Simulation summary

Compound & Symmetry & System & measured & Theory & Remark & Calculated E_gap [eV] \\
\hline
Y2O2Te & I4/mmm & at 2.5 GPa & - & DD-RSH-CAM & - & 1.90 \\
nitrogen(IV) oxide & Im-3, #204 & at 3 GPa & - & HSE06+D3 & - & 4.49 \\
ordered CdS0.75Se0.25 & Cm, #8 & - & - & DFT (LDA) & - & 0.62 \\
Ca2RbCl5 & Immm, #71 & shear strain of +1.2% between the [010] and [100] directions & - & DD-r2SCANH+SOC & - & 8.07 \\
monogermane & I-43m, #217 & - & - & DD-RSH-CAM & - & 10.15 \\
hexagonal Na3Sb & P63/mmc & at 2 GPa & Na3Sb (hexagonal, P63/mmc): band gap = 1.1 eV (n-type photocathode) & TPSSh & - & 1.27 \\
Ca2N2S & C2/c, #15 & - & - & HISS & doubtful & 0.46 \\
OsMn4Ta & F-43m, #216 & - & - & DFT-r2SCAN & - & 0.00 \\
ordered Ti4FeZn0.5Cd0.5 & I4/mmm, #139 & under uniaxial strain of +1.5% in the [001] direction, other dimensions fixed & - & HISS & - & 0.00 \\
Ag2Sr2AsPO8 & Amm2, #38 & +1% [010] uniaxial strain & - & DD-RSH-CAM & doubtful: the differences between the cells may be largely numerical noise or rounding & 5.47 \\
Br2ICl & C2/m, #12 & biaxially strained by -1.5% in the (001) plane & - & GLLB-SC & - & 2.36 \\
BaSiF6 & R-3m & - & - & HISS & - & 11.45 \\
germanium(IV) selenide & P4_12_12, #92 & - & GeSe2 (amorphous): optical gap = 2.2 eV (optical absorption) & DFT (LDA) & - & 0.75 \\
Sb2B3P4As & R3m, #160 & - & - & DFT-PBEsol & - & 0.00 \\
GaCuC4N4 & P-43m, #215 & -0.75% [111] uniaxial strain & - & DFT-PBEsol & - & 3.22 \\
NaTe & C2/m & - & - & B1WC & - & 1.28 \\